SeTeZn$_2$ (P3m1) / GGA-PBE / elastic modulus C$_{13}$ 26.02 GPa / elastic modulus C$_{33}$ 95.55 GPa / elastic modulus C$_{44}$ 19.77 GPa / ν$_H$ 0.290 / longitudinal wave speed c$_L$ in a polycrystal 3.874 km/s / transverse wave speed c$_T$ in a polycrystalline solid 2.109 km/s